Simulation summary

When Pt [R-3m] is calculated with LDA (remark: doubtful: it includes the strain energy of another functional's geometry), the energy relative to the face-centred cubic (fcc) structure is 43.63 meV atom⁻¹.
When rhombohedral Au [R-3m, #166] is calculated with LDA (remark: doubtful: it includes the strain energy of another functional's geometry), the energy relative to the face-centred cubic (fcc) structure is 0.50 meV atom⁻¹.